{"compound": "Ca4MnFeN4", "space_group": "Cm", "method": "DFT (PBEsol)", "remark": "not the ground state", "mean Fe–neighbor distance (3 nearest neighbors) [angstrom]": 1.841, "mean Mn–neighbor distance (3 nearest neighbors) [angstrom]": 1.790}